Calculated properties

formula & system & method & remark & ν̃_harm [cm^-1] \\
\hline
α-cristobalite SiO2(101) with 4.9 single silanols per nm² & band of the bend of OH bonded to Si (mixed with the Si-O stretch of OH bonded to Si; the lower in wavenumber of 2 such; one mode per cell) at the reacting site after the step O-H* + SiMe3(OEt) → O-SiMe2(OEt)* + CH4, 1.6 nm² cell & rev-vdW-DF2 & such values missed their lab check in r2SCAN+rVV10; the product may have lower forms & 869 \\